| Crystal | Space group | Case | Functional | Result |
|---|---|---|---|---|
| orthorhombic HfTiV4Mo2N4 | Pmm2, orthorhombic | (1,1) superlattice | DFT (PBEsol) | DOS near EF (about ±0.4 eV) 0.693 states/eV per atom |
| rhombohedral NbSe2 | R3m, rhombohedral | - | r²SCAN+D3(BJ) | DOS near EF (about ±0.4 eV) 0.602 states/eV per atom |
| monoclinic PbGe5 | P2_1/m, monoclinic | - | DFT (PBEsol) | DOS near EF (about ±0.4 eV) 0.110 states/eV per atom |
| monoclinic IrRuO4 | P2_1/c, monoclinic | (1,1) superlattice | revTPSS | DOS near EF (about ±0.4 eV) 0.564 states/eV per atom |
| orthorhombic Co2Cu3Pd3 | Pmmm, orthorhombic | (1,1) superlattice | DFT (r2SCAN) | DOS near EF (about ±0.4 eV) 0.681 states/eV per atom; degree of spin polarisation around EF -59.77 %; maximum local spin moment 2.232 μ_B |
| rhombohedral Pt3Cu2 | R-3m, rhombohedral | - | HISS | DOS near EF (about ±0.4 eV) 0.519 states/eV per atom |
| MoSi2-type Au2Al | - | - | hybrid DFT (HSE06) | DOS near EF (about ±0.4 eV) 0.203 states/eV per atom; Hill-averaged shear modulus GH 31.79 GPa; polycrystalline Young's modulus (Hill) 88.86 GPa; second-order elastic constant C11 160.8 GPa; second-order elastic constant C12 133.4 GPa; second-order elastic constant C13 128.0 GPa |
| orthorhombic Co3Ni3Pt2 | Pmmn, orthorhombic | (2,2) superlattice | DFT (r2SCAN) | DOS near EF (about ±0.4 eV) 0.912 states/eV per atom; degree of spin polarisation around EF -68.70 %; maximum local spin moment 2.079 μ_B; M_orb for the most magnetic atomic species 0.076 μ_B |
| ZrCrV4C2 | Amm2 | 1 + 1 superlattice | revTPSS | DOS near EF (about ±0.4 eV) 0.733 states/eV per atom |
| orthorhombic Y6ZnCdN2 | Pmma, orthorhombic | (2,2) superlattice | r²SCAN-L | DOS near EF (about ±0.4 eV) 0.918 states/eV per atom |
| monoclinic MgHfZr | P2/m, monoclinic | (1,1) superlattice | WC | DOS near EF (about ±0.4 eV) 0.770 states/eV per atom |
| cubic Ta3Sb | Pm-3n, cubic | - | DFT (r2SCAN) | DOS near EF (about ±0.4 eV) 0.489 states/eV per atom |
| monoclinic MnFe3PdNi | Pm, monoclinic | - | OFR2 | DOS near EF (about ±0.4 eV) 1.111 states/eV per atom; degree of spin polarisation around EF -14.97 %; maximum local spin moment 2.729 μ_B |
| Mn2FeCo | C2/m | 2 + 2 superlattice | DFT (PBEsol) | DOS near EF (about ±0.4 eV) 1.304 states/eV per atom |
| tetragonal YIrAs | I4_1md, tetragonal | - | MS0 | DOS near EF (about ±0.4 eV) 0.519 states/eV per atom |
| tetragonal Zr8Cu2AsP | P422, tetragonal | (1,1) superlattice | SCAN | DOS near EF (about ±0.4 eV) 0.858 states/eV per atom |
| tetragonal BaAg2Sb2 | I4/mmm, tetragonal | - | TM | DOS near EF (about ±0.4 eV) 0.377 states/eV per atom |
| orthorhombic HfZrIr3Ni3 | Pmm2, orthorhombic | (1,1) superlattice | DFT (PBEsol) | DOS near EF (about ±0.4 eV) 0.790 states/eV per atom |
| orthorhombic Au2Cu | Cmcm, orthorhombic | - | DFT (PBEsol) | DOS near EF (about ±0.4 eV) 0.282 states/eV per atom |
| orthorhombic MgPd3 | Pmmn, orthorhombic | - | DFT (r2SCAN) | DOS near EF (about ±0.4 eV) 0.742 states/eV per atom |
| monoclinic La2Ni4InPb | P2/m, monoclinic | (2,2) superlattice | WC | DOS near EF (about ±0.4 eV) 0.735 states/eV per atom |
| 3R-TaS2 | - | - | DFT (LDA) | DOS near EF (about ±0.4 eV) 0.638 states/eV per atom |
| cubic Nb3Tl | Pm-3n, cubic | - | DFT (r2SCAN) | DOS near EF (about ±0.4 eV) 1.252 states/eV per atom |
| hexagonal TiCuAu | P6/mmm, hexagonal | (2,2) superlattice | PBEsol+SOC | DOS near EF (about ±0.4 eV) 0.737 states/eV per atom |
| tetragonal Fe6ScAlN | P4/mmm, tetragonal | (2,2) superlattice | DFT (r2SCAN) | DOS near EF (about ±0.4 eV) 0.731 states/eV per atom; degree of spin polarisation around EF -45.44 %; maximum local spin moment 2.643 μ_B |
| Ti2Co2SiGe | Pmc21 | 4 + 4 superlattice | DFT (LDA) | DOS near EF (about ±0.4 eV) 0.777 states/eV per atom |
| trigonal YLu | P-3m1, trigonal | (4,4) superlattice | WC | DOS near EF (about ±0.4 eV) 1.640 states/eV per atom |
| hexagonal Sc2GaS | P6_3/mmc, hexagonal | - | hybrid DFT (HSE06) | DOS near EF (about ±0.4 eV) 0.390 states/eV per atom |
| monoclinic MoWPt4Pd4 | P2/m, monoclinic | (1,1) superlattice | TPSS | DOS near EF (about ±0.4 eV) 0.784 states/eV per atom |
| orthorhombic AgAuCu4 | Amm2, orthorhombic | (1,1) superlattice | hybrid DFT (HSE06) | DOS near EF (about ±0.4 eV) 0.229 states/eV per atom |
| Ta2Mo3W3 | Pmmn | 2 + 2 superlattice | DFT (r2SCAN) | DOS near EF (about ±0.4 eV) 0.422 states/eV per atom |
| tetragonal CdY3Al2 | P4/mmm, tetragonal | - | DFT (PBEsol) | DOS near EF (about ±0.4 eV) 0.568 states/eV per atom; Γ-point frequency of the computational cell's topmost phonon branch 235.3 cm-1 |